Calculated properties

Q: What does rev-vdW-DF2 give for the reaction Ru(PhEt)(chd)* + O* → Ru(cyclo[CH2CHCHCHCHCH])(PhEt)* + OH* on Ru(0001) precovered with 7.5 O per nm² (1.59 nm² cell, PhEt: ethylbenzene, chd: 1,3-cyclohexadiene) (remark: this method missed its lab check on clean surfaces' barriers; the clean surface's cell may differ in width)?
A: The change in apparent activation energy relative to the clean surface, both measured from the gas phase is 0.14 eV.